Simulation summary

[PBE0-D3(BJ)/SMD//B3LYP-D4] aqueous cleavage of the Si-O bond of SiH-O at a corner of the cage Si4O6, whose other corners bear H (a cluster model of hydrogen silsesquioxane) by HF, 3 further explicit waters, etchant at 1 mol/L, associative path (remark: this method missed its lab check): Gibbs free energy of the reactant complex relative to the separated reactants at 25 °C = 30.1 kJ/mol, free energy of TS1 (Si–F formation with H transfer) relative to the isolated reactants at 25 °C = 39.1 kJ/mol, G(adduct intermediate) − G(separated reactants) at 25 °C = 24.9 kJ/mol, Gibbs free energy of the product complex relative to the separated reactants at 25 °C = -54.6 kJ/mol
[PBE0-D3(BJ)/SMD//B3LYP-D4] the aqueous cleavage of the Ga-As bond of Ga(OH)2(H2O)-AsH2 (a cluster model of GaAs) by acid hydrolysis with H3O⁺, 3 further explicit waters, etchant at 1 mol/L, hydrolysis (remark: this method missed its lab check; includes the metal's uptake of water; the metal may hold too few waters): Gibbs free energy of the reactant complex relative to the separated reactants at 25 °C = -17.0 kJ/mol, Gibbs free energy of the first transition state (H transfer) relative to the separated reactants at 25 °C = 45.4 kJ/mol, ΔG of INT relative to isolated reactants at 25 °C (bond uncleaved, no new non-water ligand on the metal) = 7.0 kJ/mol, Gibbs free energy of the product complex relative to the separated reactants at 25 °C = 3.9 kJ/mol
[ωB97M-V/SMD//B3LYP-D4] aqueous cleavage of the B-N bond of B(OH)2-NHB(NH2)2 (a cluster model of boron nitride) by water (helped by H3PO4), 3 further explicit waters, etchant at 1 mol/L, associative path (remark: this method missed its lab check): Gibbs free energy of the reactant complex relative to the separated reactants at 25 °C = -5.1 kJ/mol, free energy of the B–O bond-forming transition state TS1 relative to the isolated reactants at 25 °C = 39.9 kJ/mol, ΔG(INT1, adduct) at 25 °C relative to separated reactants = 21.1 kJ/mol, G(INT2, adduct) − G(separated reactants) at 25 °C = 5.4 kJ/mol, Gibbs free energy of TS3 (B-N bond cleavage) relative to the separated reactants at 25 °C = 21.9 kJ/mol, Gibbs free energy of the product complex relative to the separated reactants at 25 °C = -25.5 kJ/mol
[LC-ωPBE-D3(BJ)/SMD//B3LYP-D4] Si-N bond-breaking step in wet etching of SiCN (modeled by the Si(CH2SiH3)(OH)2-NHSiH3 cluster) by liquid water, 3 further explicit waters, in pure water, direct path with no adduct (remark: this method missed its lab check): Gibbs free energy of the reactant complex relative to the separated reactants at 25 °C = 15.3 kJ/mol, ΔG(TS) vs. isolated reactants at 25 °C (Si–O formation, Si–N scission, 3 H transfers) = 95.5 kJ/mol, Gibbs free energy of the product complex relative to the separated reactants at 25 °C = -16.9 kJ/mol
[DLPNO-CCSD(T)/CBS//B3LYP-D4 plus ωB97M-V/SMD solvation] Al–O bond cleavage in Al(OH)2(H2O)-OAl(OH)2(H2O) (a cluster model of Al2O3) by OH⁻ in aqueous solution, 3 further explicit waters, etchant at 1 mol/L, hydrolysis (remark: this method missed its lab check; includes the metal's uptake of water; the metal may hold too few waters; forms with a further bridge, which can be much lower, were left out): Gibbs free energy of the reactant complex relative to the separated reactants at 25 °C = -60.5 kJ/mol, free energy change from the separate reactants to the Al-O bond-breaking transition state at 25 °C = -28.3 kJ/mol, Gibbs free energy of the product complex relative to the separated reactants at 25 °C = -46.3 kJ/mol
[PBE0-D3(BJ)/SMD//B3LYP-D4] HF-induced Ge-Ge bond breaking in GeHF2-GeH3 (a germanium cluster model) in water, 3 further explicit waters, etchant at 1 mol/L, associative path (remark: this method missed its lab check): Gibbs free energy of the reactant complex relative to the separated reactants at 25 °C = 28.3 kJ/mol, ΔG(INT1, adduct) at 25 °C relative to separated reactants = 26.2 kJ/mol, Gibbs free energy of the second intermediate (bond cleaved, new group on the central atom) relative to the separated reactants at 25 °C = 158.3 kJ/mol, Gibbs free energy of the product complex relative to the separated reactants at 25 °C = 31.9 kJ/mol
[PBE0-D3(BJ)/SMD//B3LYP-D4] Ga–As bond cleavage in Ga(OH)2(H2O)-AsH2 (a cluster model of GaAs) by OH⁻ in aqueous solution, 6 further explicit waters, etchant at 1 mol/L, hydrolysis (remark: this method missed its lab check; includes the metal's uptake of water; the metal may hold too few waters): Gibbs free energy of the reactant complex relative to the separated reactants at 25 °C = -57.9 kJ/mol, Gibbs energy of the intermediate relative to the separated reactants (with the bond broken and no new group other than water on the metal, 25 °C) = 17.0 kJ/mol, relative Gibbs energy of TS2 (hydrogen transfer, 25 °C, separated reactants as zero) = 16.2 kJ/mol, Gibbs free energy of the product complex relative to the separated reactants at 25 °C = -40.8 kJ/mol
[LC-ωPBE-D3(BJ)/SMD//B3LYP-D4] the aqueous cleavage of the Si-N bond of Si(CH3)(NH2)2-NHSiH3 (a cluster model of SiCN) by HF with H3O⁺, 3 further explicit waters, etchant at 1 mol/L, its parts already together, associative path (remark: this method missed its lab check): Gibbs free energy of the reactant complex relative to the separated reactants at 25 °C = -41.4 kJ/mol, free energy of the Si–F bond-forming transition state TS1 relative to the isolated reactants at 25 °C = -28.2 kJ/mol, ΔG(INT1, adduct) at 25 °C relative to separated reactants = -102.6 kJ/mol, G(INT2, adduct) − G(separated reactants) at 25 °C = -53.5 kJ/mol, relative Gibbs energy of intermediate 3 (adduct, 25 °C, separated reactants = 0) = -85.4 kJ/mol, Gibbs free energy of the product complex relative to the separated reactants at 25 °C = -139.7 kJ/mol
[DLPNO-CCSD(T)/CBS//B3LYP-D4 plus ωB97M-V/SMD solvation] neutral hydrolysis of the Si–H bond of SiGe in aqueous media (cluster model: Si(GeH3)F2–H), 3 further explicit waters, in pure water, associative path (remark: this method missed its lab check): Gibbs free energy of the reactant complex relative to the separated reactants at 25 °C = 24.8 kJ/mol, Gibbs activation energy ΔG‡ of TS1 measured from the separate reactants (2 H transfers with formation of the Si-O bond, 25 °C) = 65.2 kJ/mol, G(adduct intermediate) − G(separated reactants) at 25 °C = 40.0 kJ/mol, ΔG_TS2 (Si-H breaking + H transfer, T = 25 °C, relative to the free reactants) = 76.7 kJ/mol, Gibbs free energy of the product complex relative to the separated reactants at 25 °C = -81.1 kJ/mol
[PBE0-D3(BJ)/SMD//B3LYP-D4] Si–O bond cleavage by aqueous F⁻ in the low-k organosilicate cluster model Si(CH3)3-OSiH3, 3 further explicit waters, etchant at 1 mol/L, associative path (remark: this method missed its lab check): Gibbs free energy of the reactant complex relative to the separated reactants at 25 °C = 35.7 kJ/mol, free energy of the Si–F bond-forming transition state TS1 relative to the isolated reactants at 25 °C = 95.9 kJ/mol, G(adduct intermediate) − G(separated reactants) at 25 °C = 86.0 kJ/mol, Gibbs energy at 25 °C of the second transition state, where the silicon–oxygen bond breaks, referenced to infinitely separated reactants = 90.6 kJ/mol, Gibbs free energy of the product complex relative to the separated reactants at 25 °C = 54.5 kJ/mol
[PBE0-D3(BJ)/SMD//B3LYP-D4] the aqueous cleavage of the B-O bond of [B(OH)F2-OSiH3]⁻ (a cluster model of borosilicate glass) by HF, 3 further explicit waters, etchant at 1 mol/L, dissociative path (remark: this method missed its lab check): Gibbs free energy of the reactant complex relative to the separated reactants at 25 °C = 12.1 kJ/mol, Gibbs energy of the first transition state relative to the separated reactants (B-O breaks and H transfer, 25 °C) = 68.5 kJ/mol, free energy of the bond-cleaved intermediate (no replacement group bound) with respect to the isolated reactants at 25 °C = 62.5 kJ/mol, Gibbs free energy of the product complex relative to the separated reactants at 25 °C = -0.7 kJ/mol
[LC-ωPBE-D3(BJ)/SMD//B3LYP-D4] Hf–N bond-breaking step in wet etching of surface-oxidized hafnium nitride by aqueous HF with H3O⁺ (Hf(OH)3-NH2 cluster), 3 further explicit waters, etchant at 1 mol/L, its parts already together, a path on which the metal first binds the new group (remark: this method missed its lab check; includes the metal's uptake of water; the metal may hold too few waters): Gibbs free energy of the reactant complex relative to the separated reactants at 25 °C = -180.8 kJ/mol, free energy of the Hf–F bond-forming transition state TS1 relative to the isolated reactants at 25 °C = -137.7 kJ/mol, ΔG(INT) relative to isolated reactants (bond unbroken, new metal-bound group other than H₂O, T = 25 °C) = -207.8 kJ/mol, Gibbs energy at 25 °C of the second transition state, where the hafnium–nitrogen bond breaks, referenced to infinitely separated reactants = -150.3 kJ/mol, Gibbs free energy of the product complex relative to the separated reactants at 25 °C = -221.4 kJ/mol
[LC-ωPBE-D3(BJ)/SMD//B3LYP-D4] aqueous cleavage of the Al-O bond of [Al(OH)3-OSi(OH)3]⁻ (a cluster model of a silicate of Al) by F⁻, 3 further explicit waters, etchant at 1 mol/L, a path on which the metal first binds the new group (remark: this method missed its lab check; continuum solvation is poor at so high a charge; includes the metal's uptake of water; the metal may hold too few waters; forms with a further bridge, which can be much lower, were left out): Gibbs free energy of the reactant complex relative to the separated reactants at 25 °C = 25.0 kJ/mol, free energy of the Al–F bond-forming transition state TS1 relative to the isolated reactants at 25 °C = 44.9 kJ/mol, ΔG(INT) relative to isolated reactants (bond unbroken, new metal-bound group other than H₂O, T = 25 °C) = 33.5 kJ/mol, Gibbs energy at 25 °C of the second transition state, where the aluminum–oxygen bond breaks, referenced to infinitely separated reactants = 58.0 kJ/mol, Gibbs free energy of the product complex relative to the separated reactants at 25 °C = 45.5 kJ/mol
[ωB97M-V/SMD//B3LYP-D4] acid hydrolysis of the Si–N bond in the SiCN cluster model Si(CH3)(NH2)2-NHSiH3 by aqueous H3O⁺, 3 further explicit waters, etchant at 1 mol/L, associative path (remark: this method missed its lab check): Gibbs free energy of the reactant complex relative to the separated reactants at 25 °C = -20.2 kJ/mol, free energy of the Si–O bond-forming transition state TS1 relative to the isolated reactants at 25 °C = -6.3 kJ/mol, ΔG(INT1, adduct) at 25 °C relative to separated reactants = -18.5 kJ/mol, G(INT2, adduct) − G(separated reactants) at 25 °C = -5.2 kJ/mol, TS3 free energy referenced to the free reactants (H transfer, 25 °C) = 7.5 kJ/mol, relative Gibbs energy of intermediate 3 (adduct, 25 °C, separated reactants = 0) = -47.3 kJ/mol
[r2SCAN-D4/SMD//B3LYP-D4] oxidation by aqueous H2O2 of the Si–Si bond in silicon modeled as a SiH2(OH)–SiH2F cluster, 3 further explicit waters, etchant at 1 mol/L, multistep oxidation (remark: this method missed its lab check): Gibbs free energy of the reactant complex relative to the separated reactants at 25 °C = 13.5 kJ/mol, G(intermediate) − G(separated reactants) with the bond still intact at 25 °C = 18.8 kJ/mol, G_rel of TS2 (Si–O formation, Si–Si and O–O scission, 2 × H transfer, 25 °C, zero at isolated reactants) = 23.8 kJ/mol, Gibbs free energy of the product complex relative to the separated reactants at 25 °C = -551.0 kJ/mol
[r2SCAN-D4/SMD//B3LYP-D4] hydrolytic cleavage of the silicon–oxygen bond of the SiO2 model compound Si(OSiH3)(OH)2-OSiH3 facilitated by aqueous HF, 3 further explicit waters, etchant at 1 mol/L, associative path (remark: this method missed its lab check): Gibbs free energy of the reactant complex relative to the separated reactants at 25 °C = 13.1 kJ/mol, free energy of the Si–O bond-forming transition state TS1 relative to the isolated reactants at 25 °C = 63.1 kJ/mol, ΔG(INT1, adduct) at 25 °C relative to separated reactants = 58.0 kJ/mol, Gibbs free energy of TS2 (3 H transfers) relative to the separated reactants at 25 °C = 77.0 kJ/mol, G(INT2, adduct) − G(separated reactants) at 25 °C = 82.7 kJ/mol, relative Gibbs energy of intermediate 3 (adduct, 25 °C, separated reactants = 0) = 83.3 kJ/mol